Computed values

* tetragonal PdCo (P4/mmm): PBEsol (remark: not the ground state) average DOS within approximately ±0.4 eV of the Fermi level 1.962 states/eV per atom, maximum zone-centre vibrational frequency of the computational cell 236.9 cm^-1, largest local spin magnetic moment μ_spin 1.745 Bohr magnetons; vs measured: PdCo (phase not stated): ordered moment = 1.97 μB (for Co, neutron diffraction)
* monoclinic Ag2Pt3Pd3 (C2/m): optB88-vdW average DOS within approximately ±0.4 eV of the Fermi level 0.991 states/eV per atom
* HfZr4VN6 (P3m1): N12 (remark: not the ground state; doubtful) average DOS within approximately ±0.4 eV of the Fermi level 0.465 states/eV per atom
* tetragonal AlWMoTi3 (I4/mmm): PBEsol average DOS within approximately ±0.4 eV of the Fermi level 1.003 states/eV per atom
* Hg5Sn3Se8 (R-3m): HSE06 average DOS within approximately ±0.4 eV of the Fermi level 0.218 states/eV per atom
* monoclinic Al6Zn3ZrHf2 (C2/m): HSE06 average DOS within approximately ±0.4 eV of the Fermi level 0.222 states/eV per atom, GH 84.77 GPa, modulus of elasticity (Hill average) 202.6 GPa, maximum zone-centre vibrational frequency of the computational cell 345.4 cm^-1, energy relative to the composition-weighted average of HfZnAl2 and ZrZnAl2 in their P4/mmm forms -0.081 meV/atom, Poisson's ratio from the Hill-averaged bulk and shear moduli 0.195
* orthorhombic Mo3Nb2Si (Cmmm): PBEsol average DOS within approximately ±0.4 eV of the Fermi level 0.754 states/eV per atom, GH 78.35 GPa, modulus of elasticity (Hill average) 211.1 GPa, maximum zone-centre vibrational frequency of the computational cell 306.7 cm^-1, energy relative to the composition-weighted average of Nb5Si and Mo5Si in their Cmmm forms -41.62 meV/atom, Poisson's ratio from the Hill-averaged bulk and shear moduli 0.347
* triclinic NbZrTa8 (P-1): BEEF-vdW average DOS within approximately ±0.4 eV of the Fermi level 1.453 states/eV per atom, energy relative to the composition-weighted average of Ta4Nb and Ta4Zr in their I4/m forms 13.25 meV/atom